DFT results

Task: estimate the RPBE result for Al impurity at the Σ7 (321)[-111] symmetric tilt grain boundary of face-centered cubic Cu (one solute per 0.96 nm² of boundary area) (remark: the same calculation in r2SCAN missed its lab check).
Answer: E_seg at the most favorable segregation site, relative to a substitutional site in bulk Cu (negative if bound) -0.07 eV